DFT results

Within HSE, alpha-diiron trioxide (space group #167) is found to have a computed E_g of 3.4 eV. Experimentally, it has a band gap of 2.2 eV (α, pure).